| compound | space group | system | method | remark | result | experiment |
|---|---|---|---|---|---|---|
| Nb₄AsP₃ | Pmm2 | -4.5% biaxial strain in the (001) plane | GGA-PBEsol | without LO-TO splitting | highest-frequency Γ mode without LO–TO splitting 410 cm^-1 | - |
| FeCo₃Pd₂ | P2/m | - | PET-OMat-S (machine-learned potential) | - | volume per atom 12.7 Å^3/atom | - |
| BaAg₂P₂ | I4/mmm | on the lattice of BaCu2P2 | GGA-PBEsol | - | computed band gap 0.00 eV | - |
| Sc₂C | Fd-3m | - | r²SCAN | - | formation energy per atom -0.63 eV per atom | - |
| CdHfN2 | I-42d | - | r²SCAN | - | ρ 8.522 g/cc; average nearest-neighbour interatomic distance 2.110 Å; unit-cell parameter a 5.027 Å; unit-cell parameter c 9.836 Å; avg. NN distance at the Cd site (4 neighbors) 2.283 Å | - |
| LiBaP | Cmcm | - | PET-OMAD-S (machine-learned potential) | - | volume per atom 24.8 Å^3/atom | - |
| ScBr₂Cl | C2/m | - | PET-OMat-S+D3(BJ) (machine-learned potential) | - | volume per atom 29.1 Å^3/atom | - |
| CdZn₃S₃Se | P3m1 | - | DD-RSH-CAM | - | computed band gap 3.08 eV | - |
| MgGeSb₂O₈ | C2/m | - | GGA-PBEsol | doubtful: two programs disagree under PBEsol | computed band gap 0.77 eV | - |
| Rh₄Bi₄Se₃S | R3 | - | GGA-PBEsol | - | formation energy per atom -0.44 eV per atom | - |
| Hf2SnSe6 | P-3m1 | +1.5% biaxial strain in the (0001) plane | PET-MAD-S 1.6+D3(BJ) (machine-learned potential) | - | energy relative to the unstrained structure 4.640 meV/atom; ⟨σ_∥⟩ (tension positive) 1.875 GPa | - |
| NaBaAgSnS4 | I-4 | - | GGA-PBEsol | - | orientationally averaged effective hole mass (harmonic average) 1.044 m_e; arithmetic mean of the Voigt and Reuss shear moduli 14.80 GPa; Hill Young's modulus E_H 39.55 GPa; C11 75.61 GPa; C12 37.37 GPa | - |
| InGa2N3 | P3m1 | - | r²SCAN | - | computed minimum vertical band gap 0.843 eV | - |
| wurtzite GaSb | P63mc | - | PET-OMAD-S (machine-learned potential) | - | transverse sound velocity v_t of the polycrystalline aggregate 2.175 km/s; Debye temperature derived from elastic moduli 235.8 K | GaSb (F-43m): transverse speed of sound 2.52 km/s, Debye temperature 266 K (referred to 0 K) |
| LiNO₃ | R32 | - | r²SCAN0 | - | computed band gap 6.06 eV | - |
| ScOBr | P4/nmm | - | r²SCAN | - | ρ 4.159 g/cc; average nearest-neighbour interatomic distance 2.399 Å; unit-cell parameter a 3.609 Å; avg. NN distance at the Sc site (4 neighbors) 2.076 Å | - |